Calculations on the reaction O-H* + TiCl4 → O-TiCl3* + HCl on a-TiO₂ slab with 4.1 surface OH per nm² (1.46 nm² surface unit cell) with rev-vdW-DF2//r2SCAN+rVV10 (remark: not checked against measurements; one patch of a glass that a learned potential made) yield a reaction energy before product desorption, relative to the separated reactants of -1.02 eV, a ΔE_r for non-interacting reactants going to non-interacting products of -0.64 eV and an energy cost of desorbing the volatile by-product of 0.38 eV.